Simulation summary

| Formula | Space group | Functional | Result |
|---|---|---|---|
| thallium gallium diselenide | I4/mcm, No. 140 | r²SCAN | ΔEf -0.68 eV per atom |
| Al₄B₄N₇Sb | Pmm2, No. 25 | r2SCAN+D3(BJ) | average DOS within approximately ±0.4 eV of the Fermi level 0.060 states/eV per atom |